Sr2AuBi (Fm-3m), (110) surface, 13.9 Å film by mTASK -> calculated electronic band gap 1.25 eV
In3PSb2(010) surface (Cm), 6.7 Å thin film by HSE06 -> calculated electronic band gap 0.75 eV
Ta4WC5 (C2/m) by HSE06 -> calculated electronic band gap 0.00 eV
YGe(100) surface (Pnma), 3.9 Å thin film by r2SCAN+rVV10 -> calculated electronic band gap 0.00 eV; vs lab value: bulk YGe (Cmcm): band gap = 0 eV (metallic, no gap)
NiAs-type scandium monotelluride(11-20) surface (P6_3/mmc), 14.1 Å thin film by r²SCAN -> calculated electronic band gap 0.00 eV
Ca2AlNbO6 (P21/c), (010) surface, 10.8 Å film by PBEsol -> calculated electronic band gap 2.86 eV
ScMnCo2C (P4/mmm) by HSE06 -> calculated electronic band gap 0.00 eV
ZrSnPtS6 (Cm) by r²SCAN -> calculated electronic band gap 1.39 eV